| Formula | Space group | Method | Rms displacement at 298 K (W, a) [Å] | Rms displacement at 298 K (W, b) [Å] | Rms displacement at 298 K (W, c) [Å] | Rms displacement at 298 K (Mo, a) [Å] | Rms displacement at 298 K (Mo, b) [Å] | Rms displacement at 298 K (Mo, c) [Å] |
|---|---|---|---|---|---|---|---|---|
| ordered W$_{0.25}$Mo$_{0.75}$ | P2/m | r²SCAN | 0.048 | 0.050 | 0.050 | 0.051 | 0.051 | 0.051 |